At the DFT (PBEsol) level, Ru2Co2NiAl5 (Amm2) shows a transverse elastic wave velocity in the polycrystal of 4.127 km/s and a ΘD (elastic) of 592.6 K. At the PET-OMAD-S (machine-learned potential) level, Ga2Al2S2TeSe3 (P1, No. 1) shows a transverse elastic wave velocity in the polycrystal of 2.227 km/s and a ΘD (elastic) of 251.9 K. According to MACE-MPA-0 (machine-learned potential), LaCu2AsP (Cmcm, No. 63) has a transverse elastic wave velocity in the polycrystal of 2.159 km/s and a ΘD (elastic) of 275.7 K. At the SevenNet-l3i5 (machine-learned potential) level, Ti4Mo2CoNi (I4/mmm, No. 139) shows a transverse elastic wave velocity in the polycrystal of 2.708 km/s and a ΘD (elastic) of 372.5 K. At the r2SCAN meta-GGA level, Zr3TiNb2Sb2 (I4mm, No. 107) shows a transverse elastic wave velocity in the polycrystal of 2.858 km/s and a ΘD (elastic) of 347.2 K. At the PET-OMat-S (machine-learned potential) level, Co2Ni2PdPt5Cu6 (P1, No. 1) shows a transverse elastic wave velocity in the polycrystal of 2.143 km/s and a ΘD (elastic) of 303.9 K. At the PET-OMAD-S (machine-learned potential) level, Hg2AlGa3Se4Te4 (C2, No. 5) shows a transverse elastic wave velocity in the polycrystal of 1.706 km/s and a ΘD (elastic) of 185.2 K. According to PET-MAD-S 1.6 (machine-learned potential), Ba3ZnInGe2 (C2/c) has a transverse elastic wave velocity in the polycrystal of 1.917 km/s and a ΘD (elastic) of 198.6 K. At the Stillinger-Weber (force field) level, Cd8SeSTe6 (Pm, No. 6) shows a transverse elastic wave velocity in the polycrystal of 1.976 km/s and a ΘD (elastic) of 206.8 K. At the r2SCAN meta-GGA level, Y3LuS4Te2 (C2, No. 5) shows a transverse elastic wave velocity in the polycrystal of 2.365 km/s and a ΘD (elastic) of 253.3 K. At the DFT (PBEsol) level, V4O2H7F (P1, No. 1) shows a transverse elastic wave velocity in the polycrystal of 2.880 km/s and a ΘD (elastic) of 454.4 K. At the PET-OMat-S (machine-learned potential) level, Li6Ce2BiAs3 (Cm) shows a transverse elastic wave velocity in the polycrystal of 2.581 km/s and a ΘD (elastic) of 312.7 K. At the MACE-MPA-0 (machine-learned potential) level, Sc8Te11Se (C2) shows a transverse elastic wave velocity in the polycrystal of 2.145 km/s and a ΘD (elastic) of 226.3 K. At the SevenNet-l3i5 (machine-learned potential) level, Co4Hf2Si3Ge (Amm2, No. 38) shows a transverse elastic wave velocity in the polycrystal of 2.444 km/s and a ΘD (elastic) of 342.9 K. According to PET-OMAD-S (machine-learned potential), Ag4Hf2S4TeSe (Cm, No. 8) has a transverse elastic wave velocity in the polycrystal of 1.552 km/s and a ΘD (elastic) of 181.1 K. According to DFT (PBEsol), ScZrRuCo (P4mm, No. 99) has a transverse elastic wave velocity in the polycrystal of 2.994 km/s and a ΘD (elastic) of 397.2 K. According to MACE-MPA-0 (machine-learned potential), LaY4Bi4Sb (Immm, No. 71) has a transverse elastic wave velocity in the polycrystal of 2.011 km/s and a ΘD (elastic) of 208.2 K. At the PET-OMat-S (machine-learned potential) level, Cu3AgZn2Sn2S8 (P1) shows a transverse elastic wave velocity in the polycrystal of 2.239 km/s and a ΘD (elastic) of 270.2 K. According to PET-MAD-S 1.6 (machine-learned potential), Ga5Al2N5As2 (Cm) has a transverse elastic wave velocity in the polycrystal of 3.802 km/s and a ΘD (elastic) of 526.3 K. According to r2SCAN meta-GGA, Pd2AgAuZn (Cmcm, No. 63) has a transverse elastic wave velocity in the polycrystal of 1.920 km/s and a ΘD (elastic) of 258.1 K. According to AM05, In2F3 (C2/m, No. 12) has a transverse elastic wave velocity in the polycrystal of 1.706 km/s and a ΘD (elastic) of 213.4 K. According to DFT (PBEsol), Fe3Ir (Pmmn, No. 59) (remark: doubtful) has a transverse elastic wave velocity in the polycrystal of 3.572 km/s, a ΘD (elastic) of 528.0 K and a spin polarisation of the electronic states near the Fermi level of -4.83 %. At the MACE-MPA-0 (machine-learned potential) level, MnZnGa4O8 (F-43m) shows a transverse elastic wave velocity in the polycrystal of 3.328 km/s and a ΘD (elastic) of 498.4 K. At the r2SCAN meta-GGA level, Pb3STeSe (C2/m, No. 12) shows a transverse elastic wave velocity in the polycrystal of 1.849 km/s and a ΘD (elastic) of 196.6 K.